Calculations on the reaction Mo(cht)(CO)3 → Mo(cht)(CO)2* + CO (Mo(cht)(CO)3 = tricarbonyl(cycloheptatriene)molybdenum) at a full inhibitor layer of bis(dimethylamino)dimethylsilane (bound by SiMe2(NMe2)2 + H* → SiC4H12N* + C2H7N; 1.8 per nm²), less one molecule per cell, on a-Al$_{2}$O$_{3}$ (7.2 OH/nm²) (lateral cell area: 1.11 nm²) with r2SCAN+rVV10 (remark: one patch of a glass that a learned potential made; the slab has a lower form) yield a reacting Mo-O distance at the transition state of 2.32 angstrom and a reacting Mo-C distance at the transition state of 2.59 angstrom.

With r2SCAN+rVV10, we obtain for the reaction [C5H7O2]* + MoO2Cl2 → Cl* + [C5H7O2]MoO2Cl* at a full inhibitor layer of acetylacetone (enol) (bound by Hacac → C5H7O2* + H*; 0.7 per nm²) on a-SiO$_{2}$ (4.1 OH/nm²) (lateral cell area: 1.45 nm²) (remark: one patch of a glass that a learned potential made; the slab has a lower form) a reacting Mo-O distance at the transition state of 1.96 angstrom, a reacting Cl-Si distance at the transition state of 2.29 angstrom, a reacting Mo-Cl distance at the transition state of 3.36 angstrom and a reacting O-Si distance at the transition state of 2.60 angstrom.